DFT results

compound & case & method & remark & result \\
\hline
bare W(100) & one impact of a neutral 15 eV He atom, incident along the normal, on a line that passes 1.46 Å from W at the top and 1.59 Å from W at the top, slab at 0 K & DFT (r2SCAN) & not checked against measurements; one trajectory, not a mean; too near zero to tell its sign & residual energy change ΔE (relaxed slab and departed species at rest minus unperturbed slab and free projectile) -0.11 eV \\
bare Ru(0001) surface & one impact of a neutral 75 eV Ar atom, at normal incidence, lateral offsets 0.77 Å from Ru at the top and 1.30 Å from Ru 2.0 Å down from the top, surface at 0 K & DFT (r2SCAN) & not checked against measurements; not converged with the k-mesh; one trajectory, not a mean & residual energy change ΔE (relaxed slab and departed species at rest minus unperturbed slab and free projectile) 6.92 eV \\
clean amorphous InGaZnO$_4$ surface & one impact of a neutral 25 eV Ar atom, at normal incidence, lateral offsets 1.57 Å from Ga (1.9 Å down from the top) and 1.76 Å from O (2.2 Å down from the top), surface at 0 K & RPBE on r2SCAN geometries & not checked against measurements; one trajectory, not a mean; a learned potential made the glass & lasting energy change of the relaxed slab holding the Ar and whatever left it, at rest, relative to the untouched slab and the free projectile 2.31 eV \\
clean Ge(100)-p(2×2) with buckled dimers & one impact of a neutral 15 eV Ar atom, impact along the surface normal, target point offset 0.1 Å from the highest Ge, lateral distances 0.10 Å to top Ge and 1.87 Å to subsurface Ge (1.6 Å deep), substrate temperature 0 K & r2SCAN+rVV10 on r2SCAN geometries & not checked against measurements; the slab is thin for this impact; not converged with the k-mesh; one trajectory, not a mean & residual energy change ΔE (relaxed slab and departed species at rest minus unperturbed slab and free projectile) 5.23 eV \\